Calculated properties

reaction Ir(acac)* → Ir* + acac* on Ir(111), acac: acetylacetonate
functional: rev-vdW-DF2
Ir-O distance in the transition state (breaking bond): 2.53 Å
magnitude of the transition state's imaginary frequency (rigid slab): 75 cm-1
net Bader charge on the adsorbate in the transition state: -0.32 e
zero-point correction to the forward barrier: -0.03 eV

non-crystalline Al2O3 with 7.2 surface OH groups per square nanometer, MoO2Cl2 adsorbed on a full inhibitor layer of benzenethiol (bound by PhSH + OH* → C6H5S* + H2O; 2.7 per nm²), 1.11 nm² cell
functional: optB88-vdW//r2SCAN+rVV10
remark: not checked against measurements; one patch of a glass that a learned potential made; the slab has a lower form
molecular adsorption energy (negative if bound): -1.25 eV

an adlayer of CHC on Si-terminated MnP-type RhSi(011) (axes b < a < c), 1.58 nm² cell
functional: RPBE//rev-vdW-DF2
remark: not checked against measurements; the surface itself rearranges; lies above a mixture of thinner and denser layers in rev-vdW-DF2
mean formation energy per adsorbate (5.1 per nm², against CH4(g) and H2(g)): 4.23 eV
mean formation energy per adsorbate (7.6 per nm², against CH4(g) and H2(g)): 4.47 eV

reaction Pt(MeCp)* → Pt(cyclo[C(CH2)CHCHCHCH])* + H* on Si-terminated PtSi(011) (axes b < a < c)
functional: harmonic transition-state theory on optB88-vdW//rev-vdW-DF2
remark: the same calculation in rev-vdW-DF2 missed its lab check on barriers
log10 of the forward rate constant in s⁻¹ (200 °C): 7.2
log10 of the forward rate constant in s⁻¹ (300 °C): 8.1
log10 of the forward rate constant in s⁻¹ (400 °C): 8.8
log10 of the backward rate constant in s⁻¹ (300 °C, per site at unit coverages): 0.7